Computed values

DFT (r2SCAN) predicts that NaBa2VO4(O2) (I4/mcm) has a total magnetic moment per atom of 0.00 Bohr magnetons per atom.

DFT (r2SCAN) gives tetragonal ZnPd$_2$Nb (P4/mmm) a total magnetic moment per atom of 0.00 Bohr magnetons per atom.

DFT (PBE) gives Sc3NiSi3 (Imm2) a total magnetic moment per atom of 0.00 Bohr magnetons per atom.

DFT (PBE) predicts that trigonal PtRe$_3$B$_5$ (P3m1) has a total magnetic moment per atom of 0.00 Bohr magnetons per atom.

DFT (r2SCAN) predicts that NaPt6Zn4In (P4/mmm) has a total magnetic moment per atom of 0.00 Bohr magnetons per atom.

DFT (PBE) gives KSc2F7 (Cmmm) a total magnetic moment per atom of 0.00 Bohr magnetons per atom.

hybrid DFT (HSE06) predicts that cubic TaCrEu$_2$O$_6$ (Fm-3m) has a total magnetic moment per atom of 1.10 Bohr magnetons per atom.

DFT (r2SCAN) predicts that tetragonal Rh$_2$RbP$_2$ (I4/mmm) has a total magnetic moment per atom of 0.00 Bohr magnetons per atom.